Within hybrid DFT (HSE06), Fe13Ge3 [Pm-3m] (-3% uniaxial strain along [111]) (remark: doubtful) is found to have a strain-induced change in total energy of 8.677 meV/atom and a tension-positive uniaxial stress of -7.163 GPa.
Ga2 Se1 Te2 [Imm2, No. 44] (+2.25% uniaxial strain along [100], other dimensions held) was studied in TASK, where its hole conductivity effective mass (directional harmonic mean) equals 0.990 m_e.
Within hybrid DFT (HSE06), Cl6 Cs2 Re1 [Fm-3m, No. 225] is found to have a formation energy of -1.5 eV per atom.
Within DFT (r2SCAN), Au1 Ir3 Y4 [P4/mmm, No. 123] (+2% uniaxial strain along [100]) is found to have a cell volume per atom of 21 Å³/atom.
Within DFT (PBEsol), Al2 O6 Sn1 Zn1 [R3, No. 146] is found to have a cell volume per atom of 10 Å³/atom.
Ta3TiC2Ge2 [P3m1] was studied in optB86b-vdW, where its DOS near EF (about ±0.2 eV) equals 0.449 states/eV per atom.
Within DFT (PBEsol), GaAlAsSb [P3m1] (on the lattice of GaAlPSb) is found to have a G_VRH of 31.98 GPa, an E_VRH of 83.91 GPa, a C11 of 117.8 GPa, a C12 of 54.55 GPa, a C13 of 43.17 GPa and a C33 of 153.0 GPa.
Sn2 Te3 [R-3m, No. 166] (+3% biaxial strain in the (0001) plane) was studied in rVV10, where its DOS near EF (about ±0.2 eV) equals 0.569 states/eV per atom and its average in-plane normal stress (+ tensile, − compressive) equals 0.666 GPa.